First-principles data

ωB97M(2) with measured sublimation enthalpies and rev-vdW-DF2's formation energy of the solid predicts that the reaction Ti(C6H6)2(g) + 4 SiH2I2(g) → TiSi2(s) + 2 C6H6(g) + 2 SiHI3(g) + 2 H2(g) + 2 HI(g) (remark: the same calculation in ωB97M-V missed its lab check) has a reaction enthalpy at 298 K of -0.78 eV.
CCSD(T) with measured sublimation enthalpies predicts that the reaction WH2Cp2(g) → W(s) + 5/3 CHCCHCHCCH(g) + 8/3 H2(g) has a reaction enthalpy at 298 K of 6.36 eV.
CCSD(T) with measured sublimation enthalpies predicts that the reaction Rh(EtCp)(cod)(g) + 30 HCOOH(g) → Rh(s) + 45 CO(g) + 51/2 H2(g) + 15 H2O(g) (cod: 1,5-cyclooctadiene) has a reaction enthalpy at 298 K of 25.69 eV.
ωB97M-V with measured sublimation enthalpies and rev-vdW-DF2's formation energy of the solid predicts that the reaction Sc(acac)3(g) + SiH3N(CH3)2(g) → ScSi(s) + 9/4 CH3C(O)CHCCH2(g) + CH3NCH2(g) + 15/4 CO(g) + 23/4 H2(g) (acac: acetylacetonate) (remark: this method missed its lab check) has a reaction enthalpy at 298 K of 14.23 eV.
ωB97M(2) with measured sublimation enthalpies and rev-vdW-DF2's formation energy of the solid predicts that the reaction 5 Ti(CH3)Cl3(g) + 54 SiH2I2(g) → Ti5Si3(s) + 36 SiHI3(g) + 15 SiH3Cl(g) + 11 H2(g) + 5 CH4(g) (remark: the same calculation in ωB97M-V missed its lab check) has a reaction enthalpy at 298 K of -6.06 eV.
ωB97M(2) with measured sublimation enthalpies predicts that the reaction Ni(Me-amd)2(g) + 2 HCHO(g) → Ni(s) + 2 C2H2(g) + 4 HCN(g) + 2 CO(g) + 7 H2(g) (Me-amd: N,N'-dimethylacetamidinate) (remark: the same calculation in ωB97M-V missed its lab check) has a reaction enthalpy at 298 K of 9.69 eV.
CCSD(T) with measured sublimation enthalpies predicts that the reaction MoH2Cp2(g) + 2/3 CH3OH(g) → Mo(s) + 10/3 CH3CCH(g) + 2/3 HCHO(g) has a reaction enthalpy at 298 K of 4.23 eV.
ωB97M(2) with measured sublimation enthalpies and rev-vdW-DF2's formation energy of the solid predicts that the reaction Ni(EtCp)2(g) + SiH3Cl(g) → NiSi(s) + 2 cyclo[C(CHCH3)CHCHCHCH](g) + 2 H2(g) + HCl(g) (remark: the same calculation in ωB97M-V missed its lab check) has a reaction enthalpy at 298 K of 2.03 eV.